Relaxed structures from a DFT study of P substituting for Si at the coincidence interface of tetragonal MoSi2(110) with O-terminated α-quartz SiO2(0001)

They can include metastable forms and reference structures, such as a clean host or a free molecule. Learned potentials proposed many of the starting structures, and made any amorphous part.

A slab (Mo47O84PSi128, net moment 2 μB), relaxed in r2SCAN with the first 48 atoms held:
260
Lattice="13.5521 0 0 6.7438 11.755 0 0 0 35.76" pbc="T T F"
Si 11.735 5.017 15.068
Si 16.52 6.663 15.313
Si 7.005 3.799 15.428
Si 12.997 10.16 15.391
Si 10.858 0.272 15.528
Si 2.146 1.629 15.549
O 11.549 3.495 15.582
Si 7.978 8.313 15.636
O 16.354 5.294 16.173
O 13.618 8.91 16.209
O 2.365 0.235 16.319
O 11.591 6.006 16.345
O 16.378 7.924 16.29
O 7.434 2.557 16.372
O 6.739 5.064 16.422
O 17.234 10.795 16.534
O 12.468 11.173 16.567
O 11.331 1.356 16.683
O 1.94 2.75 16.739
O 8.478 7.139 16.692
O 7.2 9.367 16.652
Si 11.523 3.014 17.177
Si 16.282 5.297 17.862
Si 13.972 9.064 17.891
Si 16.12 10.508 17.946
Si 11.7 5.409 17.984
Si 7.162 2.565 18.054
Si 7.144 5.148 18.103
Si 9.457 6.569 18.131
Si 7.121 10.484 18.069
Si 11.685 10.558 18.084
Mo 9.457 11.721 18.245
Si 2.705 2.8 18.276
Mo 13.926 4.008 18.313
Mo 7.139 7.89 18.349
Mo 16.287 7.909 18.286
Mo 18.447 11.67 18.331
Mo 7.171 0.005 18.384
Mo 4.936 3.928 18.43
Mo 9.439 3.941 18.351
Si 13.987 6.564 18.393
Mo 11.673 7.933 18.424
Si 9.317 1.348 18.528
Si 4.974 1.372 18.454
Si 4.962 6.47 18.463
Si 9.544 9.224 18.472
Si 18.451 9.164 18.571
Si 13.327 1.708 18.715
O 4.021 2.941 6.503
O 4.986 1.685 6.691
O 5.432 7.739 6.85
O 13.778 0.624 6.864
O 8.92 5.31 6.887
O 11.011 8.506 6.967
O 15.119 11.378 7.11
O 15.073 5.352 7.188
O 7.626 11.169 7.713
Si 4.431 2.478 7.996
O 8.364 6.203 8.112
O 17.592 9.543 8.065
O 11.447 7.614 8.237
O 15.631 4.368 8.334
Si 5.092 8.263 8.332
Si 9.084 4.776 8.404
O 16.233 9.175 8.429
Si 13.543 0.546 8.462
Si 10.575 8.975 8.453
Si 15.375 10.636 8.485
Si 14.599 5.572 8.723
O 5.463 3.34 8.874
O 3.412 1.701 8.963
O 8.159 3.584 8.965
O 9.071 8.89 8.958
O 12.117 0.21 9.078
O 10.513 4.702 9.114
O 6.392 8.836 9.111
O 13.119 5.207 9.179
O 11.341 10.194 9.187
O 4.343 7.207 9.309
O 14.038 10.126 9.261
O 14.304 1.576 9.439
O 16.224 11.609 9.485
O 15.194 6.769 9.619
Si 6.766 3.546 9.797
Si 7.78 8.753 9.907
Si 11.768 5.091 10.047
Si 2.237 1.771 10.059
Si 12.686 10.22 10.106
Si 10.922 0.046 10.152
Si 16.656 7.013 10.31
O 6.63 4.958 10.57
O 7.83 7.362 10.732
O 6.849 2.326 10.848
O 2.296 3.208 10.777
O 11.477 6.482 10.826
O 7.868 9.999 10.948
O 10.853 1.418 10.998
O 12.666 11.581 10.988
O 2.452 0.577 11.139
O 11.971 3.878 11.106
O 3.408 5.646 11.136
O 12.582 8.936 11.087
O 17.997 10.539 11.129
O 16.55 8.272 11.332
Si 7.287 6.073 11.529
Si 6.499 1.087 11.808
Si 2.72 4.361 11.815
Si 12.041 7.62 11.83
Si 11.323 2.638 11.919
Si 8.5 11.105 11.929
Si 17.296 9.47 12.123
O 8.595 5.429 12.245
O 14.881 4.821 12.503
O 7.883 0.68 12.561
O 6.133 6.498 12.577
O 13.293 7.009 12.642
O 10.001 3.185 12.688
O 3.801 3.753 12.841
O 10.806 8.069 12.796
O 7.252 11.661 12.804
O 5.364 1.557 12.877
O 12.452 2.073 12.942
O 9.651 10.468 12.882
O 16.196 10.277 13.007
O 18.444 8.817 13.078
Si 9.337 4.507 13.334
Si 14.187 5.936 13.438
Si 15.329 11.478 13.646
Si 13.248 0.925 13.745
Si 4.569 2.668 13.742
Si 5.539 7.471 13.715
Si 10.365 9.305 13.742
O 10.549 5.351 14.017
O 15.357 6.735 14.197
O 8.23 4.089 14.431
O 13.206 5.15 14.447
O 11.713 9.812 14.478
O 14.146 10.862 14.54
O 12.171 0.048 14.615
O 9.581 0.607 14.607
O 4.424 6.691 14.582
O 6.829 7.838 14.638
O 14.324 1.654 14.71
O 3.457 1.943 14.67
O 5.636 3.468 14.654
O 9.279 8.839 14.869
Mo 1.567 1.97 20.506
Si 8.337 3.29 20.509
Si 12.814 3.395 20.531
Si 6.066 4.568 20.539
Si 10.571 4.592 20.458
Si 15.076 4.617 20.503
Si 10.585 7.223 20.545
Si 15.122 7.237 20.522
Si 8.28 8.503 20.548
Si 12.827 8.548 20.522
Si 8.317 11.126 20.506
Si 12.835 11.111 20.516
Si 17.314 11.126 20.495
Si 8.297 0.642 20.619
Si 3.796 0.652 20.56
Mo 6.053 1.975 20.63
Mo 10.599 1.962 20.603
Si 3.814 3.316 20.573
Mo 3.803 5.921 20.621
Mo 8.319 5.918 20.554
Mo 12.837 5.934 20.57
Si 6.077 7.207 20.586
Si 17.303 8.514 20.624
Mo 6.065 9.82 20.63
Mo 10.552 9.836 20.642
Mo 15.091 9.821 20.625
Si 12.837 0.566 20.678
Mo 2.672 0.042 22.849
Si 4.95 1.332 22.817
Si 9.477 1.343 22.808
Si 13.993 1.353 22.821
Si 2.665 2.638 22.801
Si 7.188 2.629 22.838
Si 11.708 2.645 22.842
Mo 4.93 3.941 22.839
Mo 9.452 3.942 22.812
Mo 13.97 3.939 22.803
Si 7.201 5.254 22.791
Si 11.714 5.261 22.79
Si 16.222 5.254 22.829
Si 9.427 6.549 22.776
Si 4.917 6.551 22.818
Si 13.947 6.562 22.77
Mo 11.7 7.867 22.836
Mo 16.22 7.865 22.849
Si 9.441 9.175 22.823
Si 13.963 9.185 22.804
Si 18.489 9.175 22.836
Si 16.199 10.469 22.817
Mo 7.205 0.03 22.87
Mo 11.724 0.03 22.853
Mo 7.179 7.862 22.859
Si 7.179 10.46 22.87
Si 11.699 10.478 22.854
Si 10.554 4.595 25.029
Si 15.097 7.24 25.015
Si 3.789 0.644 25.087
Si 8.325 0.69 25.137
Si 12.843 0.685 25.074
Mo 1.559 2.001 25.077
Mo 6.052 1.978 25.113
Mo 10.599 2.022 25.113
Si 3.812 3.289 25.125
Si 8.326 3.3 25.068
Si 6.028 4.573 25.067
Si 15.082 4.597 25.086
Mo 3.785 5.886 25.073
Mo 8.316 5.891 25.064
Mo 12.852 5.91 25.064
Si 6.057 7.205 25.137
Si 10.599 7.226 25.06
Si 8.304 8.482 25.128
Si 12.828 8.525 25.11
Si 17.385 8.536 25.09
Mo 6.042 9.813 25.117
Mo 10.561 9.811 25.091
Mo 15.087 9.835 25.098
Si 8.292 11.108 25.127
Si 17.36 11.14 25.086
Si 12.818 3.301 25.184
Si 12.842 11.134 25.161
Si 13.913 1.527 27.217
Si 7.116 5.169 27.224
Si 11.65 5.222 27.179
Mo 16.297 7.958 27.194
Mo 7.217 0.07 27.348
Mo 11.757 0.104 27.254
Si 2.72 2.41 27.324
Si 7.22 2.662 27.302
Mo 9.456 3.998 27.274
Mo 13.939 4.059 27.343
Si 16.256 5.481 27.336
Si 9.506 6.597 27.256
Si 14.02 6.677 27.268
Mo 7.193 7.712 27.343
Mo 11.747 7.813 27.293
Si 16.268 10.664 27.273
Mo 9.328 11.703 27.301
Si 4.892 1.164 27.351
Si 9.534 1.428 27.429
Mo 4.927 3.873 27.351
Si 4.927 6.565 27.379
Si 9.495 9.127 27.37
Si 7.125 10.196 27.394
Si 11.634 10.396 27.387
Si 14.039 9.24 27.465
Mo 11.733 2.698 27.855
Mo 18.297 9.185 28.011
P 2.627 3.935 28.918
Si 0.356 0.095 29.052
Si 8.342 5.807 29.108
Si 12.793 5.812 29.134
Si 6 2.067 29.194
Si 15.831 9.423 29.278

A slab (Mo47O84PSi128, net moment 2.3 μB), relaxed in r2SCAN with the first 48 atoms held:
260
Lattice="13.5521 0 0 6.7438 11.755 0 0 0 35.76" pbc="T T F"
Si 11.735 5.017 15.068
Si 16.52 6.663 15.313
Si 7.005 3.799 15.428
Si 12.997 10.16 15.391
Si 10.858 0.272 15.528
Si 2.146 1.629 15.549
O 11.549 3.495 15.582
Si 7.978 8.313 15.636
O 16.354 5.294 16.173
O 13.618 8.91 16.209
O 2.365 0.235 16.319
O 11.591 6.006 16.345
O 16.378 7.924 16.29
O 7.434 2.557 16.372
O 6.739 5.064 16.422
O 17.234 10.795 16.534
O 12.468 11.173 16.567
O 11.331 1.356 16.683
O 1.94 2.75 16.739
O 8.478 7.139 16.692
O 7.2 9.367 16.652
Si 11.523 3.014 17.177
Si 16.282 5.297 17.862
Si 13.972 9.064 17.891
Si 16.12 10.508 17.946
Si 11.7 5.409 17.984
Si 7.162 2.565 18.054
Si 7.144 5.148 18.103
Si 9.457 6.569 18.131
Si 7.121 10.484 18.069
Si 11.685 10.558 18.084
Mo 9.457 11.721 18.245
Si 2.705 2.8 18.276
Mo 13.926 4.008 18.313
Mo 7.139 7.89 18.349
Mo 16.287 7.909 18.286
Mo 18.447 11.67 18.331
Mo 7.171 0.005 18.384
Mo 4.936 3.928 18.43
Mo 9.439 3.941 18.351
Si 13.987 6.564 18.393
Mo 11.673 7.933 18.424
Si 9.317 1.348 18.528
Si 4.974 1.372 18.454
Si 4.962 6.47 18.463
Si 9.544 9.224 18.472
Si 18.451 9.164 18.571
Si 13.327 1.708 18.715
O 4.019 2.937 6.503
O 4.986 1.682 6.692
O 13.775 0.624 6.862
O 8.92 5.31 6.886
O 5.432 7.739 6.85
O 11.011 8.505 6.967
O 15.116 11.376 7.109
O 15.072 5.35 7.188
O 7.622 11.168 7.709
Si 4.432 2.476 7.997
O 8.365 6.203 8.111
O 17.593 9.543 8.065
O 11.448 7.614 8.238
O 15.631 4.366 8.333
Si 5.092 8.263 8.332
Si 9.084 4.776 8.403
O 16.233 9.175 8.428
Si 13.542 0.546 8.46
Si 10.576 8.975 8.453
Si 15.375 10.635 8.484
Si 14.599 5.571 8.723
O 5.463 3.341 8.873
O 3.414 1.699 8.965
O 8.158 3.584 8.964
O 9.072 8.89 8.959
O 12.117 0.212 9.079
O 10.513 4.702 9.113
O 6.393 8.836 9.11
O 13.119 5.207 9.179
O 11.342 10.195 9.185
O 4.344 7.207 9.31
O 14.039 10.126 9.263
O 14.305 1.576 9.436
O 16.224 11.609 9.483
O 15.194 6.767 9.617
Si 6.765 3.545 9.797
Si 7.781 8.752 9.908
Si 11.767 5.089 10.046
Si 2.237 1.77 10.059
Si 12.686 10.219 10.106
Si 10.922 0.046 10.151
Si 16.656 7.013 10.31
O 6.629 4.956 10.572
O 7.829 7.36 10.731
O 6.849 2.322 10.844
O 2.297 3.209 10.776
O 11.475 6.48 10.827
O 7.868 9.997 10.948
O 10.85 1.417 11
O 12.665 11.578 10.991
O 2.449 0.577 11.14
O 11.97 3.875 11.104
O 3.408 5.646 11.137
O 12.58 8.933 11.084
O 17.997 10.537 11.128
O 16.549 8.272 11.332
Si 7.287 6.071 11.529
Si 6.499 1.086 11.808
Si 2.72 4.361 11.815
Si 12.04 7.618 11.83
Si 11.323 2.636 11.919
Si 8.5 11.104 11.93
Si 17.296 9.469 12.122
O 8.596 5.427 12.244
O 14.881 4.82 12.503
O 7.883 0.679 12.561
O 6.135 6.497 12.577
O 13.294 7.009 12.64
O 10.003 3.184 12.691
O 3.8 3.751 12.841
O 10.806 8.068 12.797
O 7.253 11.656 12.807
O 5.364 1.558 12.876
O 12.454 2.071 12.94
O 9.653 10.467 12.88
O 16.197 10.277 13.007
O 18.444 8.816 13.077
Si 9.337 4.506 13.334
Si 14.187 5.936 13.437
Si 15.329 11.478 13.646
Si 13.249 0.924 13.745
Si 4.569 2.668 13.742
Si 5.539 7.471 13.714
Si 10.366 9.304 13.742
O 10.548 5.352 14.017
O 15.357 6.734 14.197
O 8.23 4.089 14.431
O 13.206 5.15 14.447
O 11.713 9.811 14.478
O 14.146 10.862 14.539
O 12.171 0.048 14.615
O 9.581 0.607 14.607
O 4.424 6.691 14.581
O 6.829 7.838 14.638
O 14.325 1.654 14.71
O 3.458 1.943 14.671
O 5.636 3.469 14.653
O 9.278 8.84 14.868
Mo 1.567 1.971 20.505
Si 8.337 3.29 20.509
Si 12.814 3.394 20.533
Si 6.066 4.568 20.539
Si 10.572 4.591 20.457
Si 15.076 4.617 20.506
Si 10.586 7.223 20.544
Si 15.122 7.237 20.524
Si 8.28 8.503 20.546
Si 12.828 8.548 20.522
Si 8.317 11.127 20.504
Si 12.836 11.111 20.515
Si 17.315 11.126 20.498
Si 8.298 0.643 20.62
Si 3.796 0.652 20.558
Mo 6.053 1.975 20.628
Mo 10.599 1.962 20.604
Si 3.813 3.316 20.573
Mo 3.802 5.922 20.621
Mo 8.319 5.918 20.552
Mo 12.838 5.933 20.569
Si 6.076 7.207 20.586
Si 17.304 8.514 20.626
Mo 6.065 9.82 20.63
Mo 10.552 9.836 20.64
Mo 15.093 9.82 20.625
Si 12.837 0.567 20.681
Mo 2.672 0.043 22.842
Si 4.949 1.331 22.812
Si 9.479 1.34 22.812
Si 13.992 1.355 22.824
Si 2.665 2.639 22.803
Si 7.189 2.629 22.833
Si 11.709 2.643 22.845
Mo 4.93 3.94 22.839
Mo 9.454 3.941 22.81
Mo 13.97 3.94 22.805
Si 7.2 5.253 22.788
Si 11.716 5.261 22.791
Si 16.223 5.254 22.834
Si 4.915 6.549 22.82
Si 9.427 6.548 22.774
Si 13.95 6.563 22.77
Mo 11.702 7.867 22.833
Si 9.44 9.175 22.818
Si 13.965 9.185 22.806
Si 18.487 9.175 22.839
Si 11.699 10.478 22.848
Si 16.201 10.47 22.82
Mo 7.206 0.029 22.866
Mo 11.721 0.031 22.856
Mo 7.181 7.859 22.855
Mo 16.22 7.866 22.852
Si 7.179 10.46 22.868
Si 10.556 4.595 25.026
Si 15.105 7.232 25.023
Si 3.781 0.646 25.076
Si 8.329 0.686 25.14
Si 12.84 0.679 25.078
Mo 1.556 2.001 25.075
Mo 6.054 1.972 25.107
Mo 10.596 2.02 25.12
Si 3.809 3.288 25.136
Si 8.331 3.298 25.057
Si 6.032 4.569 25.067
Si 15.085 4.6 25.096
Mo 3.792 5.886 25.078
Mo 8.318 5.886 25.06
Mo 12.852 5.914 25.065
Si 6.061 7.211 25.131
Si 10.599 7.225 25.054
Si 8.308 8.481 25.12
Si 12.826 8.523 25.1
Si 17.39 8.537 25.117
Mo 6.053 9.816 25.097
Mo 10.56 9.809 25.081
Mo 15.09 9.839 25.097
Si 8.291 11.113 25.118
Si 12.834 11.134 25.149
Si 17.359 11.124 25.119
Si 12.817 3.302 25.192
Si 13.907 1.539 27.213
Si 7.105 5.182 27.235
Si 11.655 5.212 27.174
Si 9.505 6.593 27.241
Mo 16.276 7.945 27.202
Mo 11.764 0.098 27.265
Si 4.861 1.185 27.319
Si 7.232 2.679 27.265
Mo 9.456 3.996 27.274
Si 14.033 6.681 27.289
Mo 7.204 7.715 27.333
Mo 11.743 7.814 27.294
Si 13.999 9.223 27.349
Mo 9.325 11.705 27.295
Mo 7.183 0.084 27.351
Si 9.537 1.419 27.431
Si 2.678 2.447 27.361
Mo 4.918 3.863 27.358
Mo 13.954 4.062 27.355
Si 16.272 5.456 27.369
Si 4.919 6.589 27.352
Si 9.497 9.127 27.368
Si 7.147 10.2 27.368
Si 11.622 10.407 27.373
Si 16.227 10.657 27.394
Mo 11.732 2.691 27.878
Mo 18.348 9.197 28.014
Si 0.397 0.096 29.033
Si 6.084 1.958 29.146
Si 2.643 3.943 29.086
Si 8.374 5.772 29.104
Si 12.751 5.878 29.125
P 16.272 9.35 29.294
